C on Se's site in free-standing monolayer MoSSe (Janus 2H) | dielectric-dependent range-separated hybrid r²SCAN (remark: such values missed their lab check) | transition level above valence band (0/-1) 1.65 eV | transition level below conduction band (0/-1) 0.94 eV | transition level relative to the vacuum level (0/-1) -4.68 eV
B substituting for Si at the (211) twin boundary in C11b MoSi2, one solute atom per 0.85 nm² | PBEsol (remark: not checked against measurements) | segregation energy from a substitutional site in bulk MoSi2 (negative if bound) (most stable site) -1.06 eV
the aqueous cleavage of the Sc-O bond of Sc(OH)F(H2O)-OSc(OH)2(H2O) (a cluster model of Sc2O3) by HCl, 3 further explicit waters, etchant at 1 mol/L, its parts already together, a path on which the metal first binds the new group | ωB97M-V/C-PCM//B3LYP-D4 (remark: this method missed its lab check; the vibrations don't confirm a saddle; includes the metal's uptake of water; the metal may hold too few waters; forms with a further bridge, which can be much lower, were left out) | Gibbs energy of the first transition state relative to the separated reactants (Sc-Cl forms, 25 °C) -111.4 kJ/mol
F-43m SiGe with [P_Ge] = 1.5×10²¹ cm⁻³ (6.25% of Ge sites), ordered alloy, periodic array of neutral dopants, at the undoped r2SCAN lattice, no spin-orbit coupling | LAK on r²SCAN geometries (remark: not checked against measurements; the sampled k-points may miss some valleys) | Fermi level above the conduction band edge 0.331 eV